DFT results

AgScS₂ in P-3m1
functional: HSE06 hybrid DFT
calculated least direct gap: 2.35 eV